compound; space group; system; method; remark; formation energy E_f [eV]
Ge7Si5; P1; neutral interstitial hydrogen atom, Si-rich limit, 24-atom supercell; PBE; -; 1.39
AlGaN2; P3m1; neutral aluminum self-interstitial, (0001) biaxial strain ε = +2%, 32-atom cell, relative to the pure elements; PET-MAD-S 1.6 (machine-learned potential); -; 5.72
Ti5SnN6; C2/m; neutral Ti vacancy (site 3 of 3), 24-atom cell, from the pure elements; PBE; -; 2.31
molybdenum(VI) oxide; Pnna; neutral oxygen self-interstitial, Mo-rich limit, 32-atom supercell; PBE; doubtful: it includes the strain energy of another functional's geometry; 4.20
GaIn2P3; P3m1; neutral gallium-site vacancy, 24-atom host supercell, chemical potentials taken from the elemental phases; PBEsol; doubtful; 4.00
matlockite-type BaFCl; -; neutral fluorine-site vacancy, 24-atom host supercell, chemical potentials taken from the elemental phases; PBEsol; -; 6.25
Zn4MgCaAs4; P-1; neutral interstitial copper atom, 30-atom host supercell, chemical potentials taken from the elemental phases; PBEsol; -; 1.38
WTaTi2N2; P4mm; neutral nitrogen-site vacancy (next to 4 Ta, 1 Ti and 1 W), 24-atom host supercell, chemical potentials taken from the elemental phases; PBEsol; -; 2.06
Sn3SSeTe; P3m1; neutral selenium self-interstitial, 24-atom host supercell, chemical potentials taken from the elemental phases; LDA; doubtful: it includes the strain energy of another functional's geometry; 1.17
Al2InScN4; P2/m; neutral antisite scandium on the aluminum sublattice (site 1 of 2), 32-atom host supercell, chemical potentials taken from the elemental phases; MS2; doubtful: it includes the strain energy of another functional's geometry; -1.02
gallium(III) arsenide; R-3m; neutral gallium-site vacancy, As-rich limit, 28-atom supercell; PBEsol; -; 1.84
SnSi7; P-43m; neutral antisite silicon on the tin sublattice, Sn-rich limit, 32-atom supercell; r2SCAN; doubtful: it includes the strain energy of another functional's geometry; -0.65
PbGe11; P3m1; neutral germanium-site vacancy (site 3 of 11), Ge-rich limit, 48-atom supercell; PBE; doubtful: it includes the strain energy of another functional's geometry; -0.78
MoWSi4; Cmme; neutral tungsten-site vacancy, 36-atom host supercell, chemical potentials taken from the elemental phases; PBEsol; -; 3.41
AlInSb2; P3m1; neutral antisite indium on the aluminum sublattice, 36-atom host supercell, chemical potentials taken from the elemental phases; PBEsol; -; 0.07
Ga4PSb3; Amm2; neutral interstitial hydrogen atom, 32-atom host supercell, chemical potentials taken from the elemental phases; optB88-vdW; doubtful: it includes the strain energy of another functional's geometry; 1.34
cristobalite-type BPO4; I-4; neutral P-on-B antisite, 30-atom cell, from the pure elements; PBEsol; -; 5.18
Hf2N2O; I4/mmm; neutral hafnium-site vacancy, 25-atom host supercell, chemical potentials taken from the elemental phases; PBE; doubtful: it includes the strain energy of another functional's geometry; 13.36
AlTh2H4; I4/mcm; neutral aluminum-site vacancy, 42-atom host supercell, chemical potentials taken from the elemental phases; PBEsol; -; 1.86
CoMnTi2; Fm-3m; neutral titanium-site vacancy, 32-atom host supercell, chemical potentials taken from the elemental phases; SevenNet-0 (machine-learned potential); -; 2.88
γ-In2Se3; P61; neutral Se vacancy (site 1 of 3), 30-atom cell, Se-rich; LDA; doubtful: it includes the strain energy of another functional's geometry; 1.59
NbScSi2; Pmc2_1; neutral silicon self-interstitial, 32-atom host supercell, chemical potentials taken from the elemental phases; vdW-DF-cx; doubtful: it includes the strain energy of another functional's geometry; 3.56
rhombohedral perovskite potassium niobium oxide; -; neutral niobium-site vacancy, 35-atom host supercell, chemical potentials taken from the elemental phases; MACE-MPA-0 (machine-learned potential); doubtful; 15.22
TiZrSr2O6; I4/m; neutral antisite titanium on the strontium sublattice, 30-atom host supercell, chemical potentials taken from the elemental phases; MACE-MPA-0 (machine-learned potential); -; 2.21